Relaxed structures from a DFT study of one Br atom on free-standing graphene with a four-atom hole (one C and its three neighbours)

They can include metastable forms, forms that only their symmetry keeps from distorting, and reference structures, such as a clean host or a free molecule. Many lattices were held, and may come from another functional. Learned potentials proposed many of the starting structures, and made any amorphous part.

A sheet (1 Br and 68 C atoms), relaxed in r2SCAN+rVV10:
69
Lattice="14.7365 0 0 -7.3683 12.7622 0 0 0 14" pbc="T T F"
C -0.899 2.087 5.839
C 0.871 2.107 5.827
C -1.188 3.499 5.816
C 1.143 3.532 5.796
C 3.582 3.487 5.835
C 11.103 3.466 5.844
C 2.383 4.226 5.807
C 4.847 4.232 5.846
C 9.833 4.22 5.848
C 12.304 4.207 5.821
C -0.026 4.298 5.793
C -2.472 5.653 5.808
C -0.03 5.692 5.791
C 2.419 5.669 5.806
C 4.881 5.682 5.836
C 7.338 5.694 5.849
C 9.798 5.673 5.834
C -1.263 6.388 5.797
C 1.203 6.392 5.797
C 3.654 6.394 5.823
C 6.117 6.428 5.843
C 8.558 6.424 5.84
C 11.027 6.383 5.815
C -3.728 7.817 5.809
C -1.262 7.805 5.802
C 1.203 7.808 5.811
C 3.668 7.825 5.83
C 6.135 7.898 5.844
C 8.536 7.899 5.835
C -2.49 8.512 5.805
C -0.03 8.518 5.815
C 2.428 8.512 5.828
C 4.9 8.575 5.844
C 9.775 8.564 5.817
C 7.332 8.709 5.848
C -2.476 9.929 5.833
C -0.027 9.936 5.841
C 2.42 9.93 5.846
C -4.962 9.997 5.83
C 7.343 0.002 5.886
C 12.632 1.204 5.856
C 2.081 1.299 5.872
C 4.781 1.403 5.913
C 7.341 1.417 5.892
C 9.904 1.393 5.872
C 3.467 2.044 5.868
C 11.212 2.022 5.858
C 6.056 2.111 5.893
C 8.613 2.11 5.878
C 6.089 3.539 5.867
C 8.59 3.535 5.865
C 7.337 4.254 5.861
C 4.89 10.006 5.854
C 7.32 10.308 5.861
C -3.691 10.636 5.866
C -1.259 10.645 5.859
C 1.197 10.644 5.854
C 3.627 10.624 5.857
C -6.063 10.889 5.854
C 5.966 10.96 5.862
C 3.735 12.025 5.867
C -1.277 12.06 5.891
C 1.228 12.061 5.871
C 5.108 12.472 5.866
C -2.547 12.748 5.935
C 2.496 12.747 5.872
C -3.759 12.014 5.971
C -5.173 12.502 6.162
Br -5.505 12.467 8.209

A sheet (1 Br and 68 C atoms, net moment 0.9 μB), relaxed in r2SCAN+rVV10:
69
Lattice="14.7365 0 0 -7.3683 12.7622 0 0 0 14" pbc="T T F"
C 2.107 1.195 5.568
C 12.676 1.188 5.579
C 4.824 1.381 5.568
C 7.385 1.405 5.563
C 9.938 1.38 5.568
C 3.519 2.01 5.57
C 11.248 2.013 5.624
C -0.858 2.067 5.564
C 0.894 2.07 5.567
C 6.111 2.099 5.569
C 8.658 2.099 5.567
C -1.151 3.48 5.559
C 1.183 3.482 5.566
C 3.626 3.455 5.572
C 6.137 3.521 5.574
C 8.632 3.523 5.575
C 11.141 3.464 5.568
C -2.396 4.193 5.553
C 2.425 4.193 5.569
C 4.893 4.211 5.574
C 7.388 4.242 5.576
C 9.878 4.213 5.568
C 0.013 4.268 5.561
C -2.431 5.637 5.552
C 2.463 5.638 5.568
C 0.016 5.665 5.559
C 4.927 5.662 5.574
C 7.386 5.685 5.574
C 9.843 5.662 5.564
C -3.665 6.37 5.559
C -1.217 6.367 5.555
C 1.249 6.367 5.563
C 3.7 6.371 5.57
C 6.167 6.418 5.574
C 8.604 6.418 5.569
C -3.682 7.808 5.561
C -1.215 7.784 5.557
C 1.249 7.786 5.56
C 3.717 7.808 5.567
C 6.188 7.893 5.571
C 8.583 7.893 5.568
C -2.443 8.493 5.558
C 0.018 8.496 5.557
C 2.478 8.496 5.562
C -4.913 8.563 5.565
C 4.948 8.564 5.568
C 7.386 8.709 5.57
C -2.433 9.912 5.56
C 0.018 9.921 5.556
C 2.469 9.914 5.558
C -4.907 9.994 5.565
C 4.943 9.996 5.565
C 7.386 10.339 5.568
C -3.64 10.609 5.563
C -1.209 10.629 5.558
C 1.245 10.63 5.553
C 3.677 10.615 5.56
C -5.983 10.955 5.567
C 6.022 10.952 5.567
C -3.741 12.013 5.565
C -1.235 12.045 5.56
C 1.269 12.047 5.551
C 3.778 12.017 5.559
C -5.112 12.465 5.567
C 5.148 12.47 5.563
C -2.505 12.734 5.564
C 0.018 12.749 5.558
C 2.538 12.739 5.552
Br 11.441 1.927 8.449

A sheet (1 Br and 68 C atoms, net moment 1 μB), relaxed in r2SCAN+rVV10:
69
Lattice="14.7365 0 0 -7.3683 12.7622 0 0 0 14" pbc="T T F"
C -0.888 2.109 5.825
C 0.913 2.094 5.837
C -1.148 3.53 5.793
C 1.189 3.502 5.814
C 3.633 3.47 5.843
C 11.15 3.486 5.834
C -2.387 4.226 5.805
C 2.434 4.21 5.819
C 4.904 4.223 5.847
C 9.885 4.231 5.845
C 0.023 4.297 5.791
C -2.422 5.668 5.804
C 0.026 5.691 5.79
C 2.471 5.654 5.806
C 4.938 5.673 5.832
C 7.396 5.693 5.848
C 9.851 5.68 5.835
C -3.658 6.393 5.821
C -1.208 6.391 5.795
C 1.26 6.388 5.795
C 3.708 6.385 5.813
C 6.175 6.424 5.838
C 8.617 6.425 5.842
C -3.673 7.823 5.829
C -1.208 7.807 5.809
C 1.26 7.805 5.8
C 3.725 7.817 5.806
C 6.196 7.896 5.833
C 8.599 7.896 5.843
C -2.432 8.512 5.826
C 0.027 8.518 5.813
C 2.486 8.512 5.802
C -4.904 8.57 5.843
C 4.958 8.563 5.814
C 7.401 8.704 5.847
C -2.424 9.929 5.844
C 0.024 9.936 5.84
C 2.473 9.928 5.83
C 4.959 9.997 5.827
C 7.393 0.003 5.884
C 2.122 1.216 5.854
C 12.65 1.297 5.872
C 4.836 1.395 5.871
C 7.394 1.417 5.89
C 9.951 1.403 5.912
C 3.528 2.026 5.857
C 11.262 2.045 5.868
C 6.123 2.111 5.876
C 8.678 2.111 5.892
C 6.146 3.535 5.864
C 8.646 3.539 5.866
C 7.397 4.254 5.859
C -4.897 10.003 5.853
C 7.409 10.299 5.86
C -3.632 10.626 5.855
C -1.201 10.645 5.852
C 1.256 10.644 5.857
C 3.687 10.635 5.863
C -5.977 10.938 5.861
C 6.058 10.886 5.851
C -3.733 12.028 5.865
C -1.228 12.062 5.87
C 1.276 12.06 5.889
C -5.094 12.489 5.864
C 2.544 12.747 5.933
C -2.493 12.75 5.871
C 3.756 12.013 5.968
C 5.17 12.499 6.161
Br 5.498 12.471 8.21

A sheet (1 Br and 68 C atoms), relaxed in r2SCAN+rVV10:
69
Lattice="14.7365 0 0 -7.3683 12.7622 0 0 0 14" pbc="T T F"
C 4.907 1.384 6.291
C 7.366 1.408 6.266
C 9.822 1.387 6.293
C 6.134 2.12 6.277
C 8.594 2.122 6.276
C 6.14 3.552 6.314
C 8.591 3.552 6.312
C 7.365 4.283 6.324
C -1.227 12.027 6.315
C 1.223 12.028 6.316
C -2.462 12.729 6.316
C -0.003 12.746 6.286
C 2.455 12.734 6.318
C 3.657 2.033 6.364
C 11.07 2.039 6.365
C 3.675 3.485 6.431
C 11.057 3.49 6.427
C 4.908 4.247 6.381
C 9.822 4.251 6.377
C 4.927 5.697 6.424
C 7.367 5.728 6.375
C 9.807 5.7 6.419
C 6.154 6.462 6.41
C 8.579 6.465 6.407
C 6.172 7.94 6.442
C 8.564 7.938 6.439
C 7.368 8.763 6.449
C -2.424 9.888 6.408
C 0.002 9.89 6.414
C 2.427 9.891 6.413
C -4.898 10.025 6.447
C -3.62 10.597 6.398
C -1.211 10.605 6.374
C 1.211 10.607 6.376
C 3.622 10.599 6.403
C -3.68 11.994 6.373
C 3.677 12.001 6.376
C 2.411 1.221 6.506
C 12.315 1.23 6.507
C -2.471 5.649 6.546
C 3.694 6.389 6.483
C 11.039 6.391 6.475
C -3.698 7.823 6.469
C -1.222 7.754 6.528
C 1.224 7.754 6.531
C 3.699 7.822 6.475
C -2.446 8.475 6.469
C 0.001 8.467 6.5
C 2.446 8.476 6.475
C -4.925 8.595 6.452
C 4.923 8.592 6.457
C 4.9 10.022 6.452
C 7.37 10.406 6.472
C -5.963 11.016 6.472
C 5.975 10.993 6.474
C -5.009 12.477 6.45
C 4.991 12.498 6.454
C 2.466 4.215 6.565
C 12.266 4.218 6.556
C 2.47 5.648 6.554
C -1.229 6.334 6.607
C 1.228 6.334 6.611
C 0.001 5.607 6.697
C 1.367 2.08 6.82
C 13.363 2.086 6.823
C -1.254 3.487 6.764
C 1.252 3.486 6.769
C 0 4.188 6.822
Br -0.004 1.136 7.734

A sheet (68 C atoms, net moment 1 μB), relaxed in r2SCAN+rVV10:
68
Lattice="14.7365 0 0 -7.3683 12.7622 0 0 0 14" pbc="T T F"
C 2.082 1.205 0.002
C 12.648 1.206 0.002
C 4.803 1.391 0.002
C 7.367 1.416 0.001
C 9.93 1.392 0.001
C 3.495 2.019 0.002
C 11.238 2.019 0.001
C -0.872 2.081 0.002
C 0.866 2.079 0.002
C 6.091 2.11 0.002
C 8.641 2.111 0.001
C -1.166 3.493 0.001
C 1.163 3.496 0.001
C 3.606 3.466 0.002
C 6.118 3.533 0.001
C 8.615 3.534 0.001
C 11.128 3.466 0.001
C -2.409 4.205 0.001
C 2.406 4.204 0.001
C 4.873 4.222 0.001
C 9.861 4.223 0.001
C 0 4.284 0.001
C 7.367 4.254 0.001
C -2.447 5.649 0.001
C 2.445 5.65 0.001
C -0.001 5.678 0.001
C 4.908 5.674 0.001
C 7.367 5.697 0.001
C 9.825 5.674 0.001
C -3.683 6.382 0.001
C -1.233 6.379 0.001
C 1.232 6.38 0.001
C 3.681 6.382 0.001
C 6.148 6.431 0.001
C 8.586 6.432 0.001
C -3.7 7.819 0.001
C -1.233 7.795 0.001
C 1.232 7.797 0.001
C 3.698 7.819 0.001
C 6.169 7.906 0.001
C 8.565 7.906 0.001
C -2.46 8.505 0.001
C 0 8.508 0.002
C 2.459 8.505 0.002
C -4.932 8.576 0.001
C 4.93 8.576 0.002
C 7.367 8.725 0.001
C -2.45 9.922 0.002
C 0.001 9.931 0.002
C 2.45 9.924 0.002
C -4.924 10.007 0.002
C 4.922 10.006 0.002
C 7.366 10.356 0.002
C -3.658 10.62 0.002
C -1.227 10.639 0.002
C 1.227 10.64 0.002
C 3.658 10.62 0.002
C -5.999 10.974 0.002
C 6.001 10.972 0.002
C -3.76 12.022 0.002
C 3.76 12.025 0.002
C -1.253 12.056 0.002
C 1.252 12.057 0.002
C -5.136 12.469 0.002
C 5.13 12.476 0.002
C -2.525 12.744 0.002
C 2.522 12.745 0.002
C -0.001 12.76 0.002
